First-principles data

At the PET-OMat-S (machine-learned potential) level, Bi2In5Sb3 [R3m] shows an energy of formation of -0.1 eV/atom.
According to PET-OMat-S (machine-learned potential), AsGaPSb [P3m1] has an energy of formation of 0.0 eV/atom.